At the r²SCAN (VASP) level, Si_C at the (0001) double Shockley stacking fault (2SSF) of type (6,2) in silicon carbide [P63mc, hexagonal] (4H, Zhdanov sequence towards the Si face, q = 0) (remark: not checked against measurements) shows a segregation energy at the site closest to the fault plane (relative to the bulk cubic site, negative if bound) of 0.029 eV and a segregation energy E_seg from the bulk cubic (k) site to the most favourable site near the fault (negative for binding) of 0.021 eV.